Computed values

1. regular Si-N bond near the interface of nitrided SiO2 on Si(001), 1.5 Å into the amorphous SiO2 from interface 1, total charge 0, reaction: Si-N + HCl → Si-Cl + H-N: r²SCAN (remark: one path at one site in one model; may include a change elsewhere in the stack; not checked against measurements) forward energy barrier 2.83 eV, reverse reaction barrier 2.30 eV, energy of reaction (final minus initial state) 0.52 eV
2. regular Si-N bond near the Si3N4/Si(001) interface, 1.7 Å into the amorphous Si3N4 from interface 2, total charge 0, reaction: among the atoms of Si-N + H2, a step that breaks H-H and forms Si-H and N-H: HISS (remark: one path at one site in one model; a more direct path may be much lower; not checked against measurements) forward energy barrier 2.61 eV, reverse reaction barrier 1.19 eV